Crystal; Theory; Remark; Activation barrier from the adsorbed reactant [eV]
the reaction Ru(CH2CHCH2)* → Ru(CH2CCH2)* + H* on Ru(0001); r2SCAN+rVV10//rev-vdW-DF2; the same calculation in rev-vdW-DF2 missed its lab check; 0.53